formula & case & functional & remark & shortest Si–Ni bond [Å] & Si-Ni bond length (max) [Å] & bonded Si–Si distance [Å] & Si(surface)-P(adsorbate) bond distance [Å] \\
\hline
clean (010) face of orthorhombic NiSi (Pnma, shortest axis b) & surface Si atom (bonded to 4 Ni and Si, and to P of the adsorbate; 0.1 Å above the adsorbate-free surface's top heavy atom; one of 2 alike) beside intact adsorbed PCl3, adsorption density 0.89 nm⁻² & r²SCAN+rVV10 & the thin slab distorts; the surface is metastable, as it has a lower form; at best metastable, as a reacted form is lower & 2.28 & 2.42 & 2.49 & 2.39 \\